Calculated properties

At the r2SCAN with semicore states level, an O atom (bonded to 1 In and 2 Ga at 1.86 to 2.14 Å) in amorphous InGaO_x (In/Ga = 1/5) (quenched sample no. 2, free of defects) (remark: such values missed their lab check; a learned potential made the glass; the sign means little, as η is near 1) shows a quadrupole coupling C_Q of ¹⁷O of 5.57 MHz.
At the LAK on r2SCAN geometries level, an O atom (bonded to 3 In; 3.41 Å from the defect) at an O vacancy (charge +2; the missing O was bonded to 3 In and 1 Ga; nearest metals Ga at 1.9 Å, In at 2.3 Å, In at 2.5 Å, In at 2.5 Å and In at 3.4 Å) in amorphous InGaO_x (In/Ga = 3/1) (remark: such values missed their lab check; a learned potential made the glass; includes a lasting rearrangement of the glass) shows a quadrupole coupling C_Q of ¹⁷O of 5.74 MHz.
At the r2SCAN meta-GGA level, an O atom (bonded to 2 Ga and 2 Zn at 1.90 to 2.26 Å) in InGaZnO₄ (amorphous, quench rate = 270 K/ps) (quenched sample no. 3, free of defects) (remark: such values missed their lab check; a learned potential made the glass) shows a quadrupole coupling C_Q of ¹⁷O of 4.39 MHz and a field-gradient asymmetry η of 0.73.
At the HSE06 on r2SCAN geometries level, an O atom (bonded to 2 In and 1 Ga at 1.85 to 2.15 Å) (the higher in coupling of 2 such) in amorphous InGaO_x (In/Ga = 1/1) (quenched sample no. 4, free of defects) (remark: such values missed their lab check; a learned potential made the glass) shows a quadrupole coupling C_Q of ¹⁷O of 5.44 MHz.
At the LAK on r2SCAN geometries level, an O atom (bonded to 3 In; 3.89 Å from the defect) at interstitial H (charge -1; as H on metal; nearest metals In at 1.8 Å, In at 2.0 Å, In at 3.1 Å, In at 3.4 Å and In at 3.4 Å) in amorphous In2O3 (remark: such values missed their lab check; a learned potential made the glass; usually not the lowest form at this charge; includes a lasting rearrangement of the glass) shows a quadrupole coupling C_Q of ¹⁷O of 4.14 MHz.
At the HSE06 on r2SCAN geometries level, an O atom (bonded to 1 In and 3 Zn; 3.41 Å from the defect) at interstitial H (charge -1; as H on metal; nearest metals Zn at 1.8 Å, In at 1.9 Å, Zn at 2.0 Å, Zn at 3.0 Å and In at 3.1 Å) in amorphous InZnO_x (In/Zn = 1/1) (remark: such values missed their lab check; a learned potential made the glass; it may ionize in a larger cell; usually not the lowest form at this charge) shows a quadrupole coupling C_Q of ¹⁷O of -2.06 MHz.
According to HSE06 on r2SCAN geometries, an O atom (bonded to 3 In at 2.06 to 2.25 Å) in amorphous mixed oxide of indium, gallium and zinc in the atomic proportions 4:2:3 (quenched sample no. 6, free of defects) (remark: such values missed their lab check; a learned potential made the glass) has a quadrupole coupling C_Q of ¹⁷O of -4.69 MHz.
At the HSE06 on r2SCAN geometries level, an O atom (bonded to 3 Ga at 1.85 to 1.92 Å) in a-Ga₂O₃ (quenched sample no. 3, free of defects) (remark: such values missed their lab check; a learned potential made the glass) shows a quadrupole coupling C_Q of ¹⁷O of 4.68 MHz.
According to r2SCAN meta-GGA, an O atom (bonded to 1 In, 1 Ga and 2 Zn at 1.86 to 2.35 Å) in amorphous mixed oxide of indium, gallium and zinc in the atomic proportions 1:3:6 (quenched sample no. 1, free of defects) (remark: such values missed their lab check; a learned potential made the glass) has a quadrupole coupling C_Q of ¹⁷O of -2.85 MHz and a field-gradient asymmetry η of 0.72.
At the LAK on r2SCAN geometries level, an O atom (bonded to 4 In at 2.12 to 2.35 Å) in amorphous InZnO_x (In/Zn = 5/1) (quenched sample no. 2, free of defects) (remark: such values missed their lab check; a learned potential made the glass) shows a quadrupole coupling C_Q of ¹⁷O of 2.28 MHz.
According to LAK on r2SCAN geometries, an O atom (bonded to 3 In; to 4 In without the defect; 2.93 Å from the defect) at an O vacancy holding one H (charge +1; as H on metal; the missing O was bonded to 3 In; nearest metals In at 2.0 Å, In at 2.3 Å, In at 2.4 Å, In at 3.1 Å and In at 3.6 Å) in amorphous In-Ga-Zn oxide (In:Ga:Zn = 10:1:1) (remark: such values missed their lab check; a learned potential made the glass) has a quadrupole coupling C_Q of ¹⁷O of 2.56 MHz.
At the HSE06 on r2SCAN geometries level, an O atom (bonded to 1 In and 2 Zn; 2.65 Å from the defect) at an O vacancy holding two H (charge 0; as two H on metals; the missing O was bonded to 1 In and 3 Zn; nearest metals Zn at 2.1 Å, Zn at 2.1 Å, Zn at 2.3 Å, In at 2.3 Å and Zn at 3.2 Å) in amorphous InZnO_x (In/Zn = 1/3) (remark: such values missed their lab check; a learned potential made the glass) shows a quadrupole coupling C_Q of ¹⁷O of 5.17 MHz.
According to r2SCAN meta-GGA, an O atom (bonded to 2 In and 1 Ga at 1.83 to 2.16 Å) (the higher in coupling of 2 such) in amorphous mixed oxide of indium, gallium and zinc in the atomic proportions 2:1:1 (quenched sample no. 5, free of defects) (remark: such values missed their lab check; a learned potential made the glass) has a quadrupole coupling C_Q of ¹⁷O of 5.49 MHz and a field-gradient asymmetry η of 0.72.
At the LAK on r2SCAN geometries level, an O atom (bonded to 1 Ga and 2 Zn at 1.85 to 1.93 Å) in amorphous mixed oxide of indium, gallium and zinc in the atomic proportions 1:1:2 (quenched sample no. 1, free of defects) (remark: such values missed their lab check; a learned potential made the glass) shows a quadrupole coupling C_Q of ¹⁷O of 3.98 MHz.
According to HSE06 on r2SCAN geometries, an O atom (bonded to 3 In; 3.07 Å from the defect) at an O vacancy holding one H (charge +1; as H on metal; the missing O was bonded to 1 In and 2 Ga; nearest metals Ga at 1.9 Å, In at 2.0 Å, Ga at 2.9 Å, In at 3.1 Å and Zn at 3.3 Å) in amorphous mixed oxide of indium, gallium and zinc in the atomic proportions 1:2:1 (remark: such values missed their lab check; a learned potential made the glass; includes a lasting rearrangement of the glass) has a quadrupole coupling C_Q of ¹⁷O of 6.22 MHz.
At the r2SCAN meta-GGA level, an O atom (bonded to 2 In and 2 Ga; 3.05 Å from the defect) at interstitial H (charge -1; as a hydroxyl; nearest metals Zn at 2.3 Å, Ga at 2.4 Å, Ga at 2.4 Å, In at 2.8 Å and In at 2.9 Å) in amorphous In-Ga-Zn oxide (In:Ga:Zn = 2:2:1) (remark: such values missed their lab check; a learned potential made the glass; it may ionize in a larger cell; metals trap two of the electrons, and in HSE06 such forms are almost never as stable as charge +1) shows a quadrupole coupling C_Q of ¹⁷O of 2.91 MHz and a field-gradient asymmetry η of 0.71.
At the HSE06 on r2SCAN geometries level, an O atom (bonded to 4 In and 1 Zn; 3.86 Å from the defect) at an O vacancy (charge 0; the missing O was bonded to 2 Ga and 1 Zn; nearest metals Ga at 1.4 Å, Ga at 1.7 Å, Zn at 2.0 Å, Zn at 3.0 Å and In at 3.2 Å) in amorphous mixed oxide of indium, gallium and zinc in the atomic proportions 2:1:2 (remark: such values missed their lab check; a learned potential made the glass) shows a quadrupole coupling C_Q of ¹⁷O of 1.55 MHz.
At the LAK on r2SCAN geometries level, an O atom (bonded to 4 In at 2.10 to 2.27 Å) in amorphous mixed oxide of indium, gallium and zinc in the atomic proportions 4:1:1 (quenched sample no. 3, free of defects) (remark: such values missed their lab check; a learned potential made the glass) shows a quadrupole coupling C_Q of ¹⁷O of 1.42 MHz.
According to HSE06 on r2SCAN geometries, an O atom (bonded to 4 Zn at 1.96 to 2.06 Å) in amorphous In-Zn oxide (In:Zn = 1:5) (defect-free, quenched sample 2) (remark: such values missed their lab check; a learned potential made the glass) has a quadrupole coupling C_Q of ¹⁷O of 3.03 MHz.
According to r2SCAN meta-GGA, an O atom (bonded to 2 In, 1 Ga and 1 Zn; 2.95 Å from the defect) at an O vacancy (charge +2; the missing O was bonded to 2 In and 1 Zn; nearest metals Zn at 2.2 Å, In at 2.3 Å, In at 2.7 Å, Zn at 3.2 Å and In at 3.3 Å) in amorphous mixed oxide of indium, gallium and zinc in the atomic proportions 5:1:3 (remark: such values missed their lab check; a learned potential made the glass) has a quadrupole coupling C_Q of ¹⁷O of 2.92 MHz and a field-gradient asymmetry η of 0.35.
According to LAK on r2SCAN geometries, an O atom (bonded to 3 In and 1 Zn; 3.81 Å from the defect) at an O vacancy (charge 0; the missing O was bonded to 2 In and 2 Ga; nearest metals In at 2.1 Å, In at 2.1 Å, Ga at 2.1 Å, Ga at 2.4 Å and In at 3.5 Å) in amorphous mixed oxide of indium, gallium and zinc in the atomic proportions 3:2:1 (remark: such values missed their lab check; a learned potential made the glass) has a quadrupole coupling C_Q of ¹⁷O of 3.54 MHz.
According to HSE06 on r2SCAN geometries, an O atom (bonded to 3 Ga at 1.83 to 2.06 Å) in amorphous InGaO_x (In/Ga = 1/2) (quenched sample no. 2, free of defects) (remark: such values missed their lab check; a learned potential made the glass) has a quadrupole coupling C_Q of ¹⁷O of 5.26 MHz.
At the HSE06 on r2SCAN geometries level, an O atom (bonded to 1 In and 3 Zn; 3.91 Å from the defect) at interstitial H (charge -1; as H on metal; nearest metals Zn at 1.6 Å, In at 1.9 Å, Zn at 2.7 Å, Zn at 2.8 Å and Zn at 2.8 Å) in amorphous In-Zn oxide (In:Zn = 1:2) (remark: such values missed their lab check; a learned potential made the glass; the structure isn't a minimum in HSE06; usually not the lowest form at this charge) shows a quadrupole coupling C_Q of ¹⁷O of -1.75 MHz.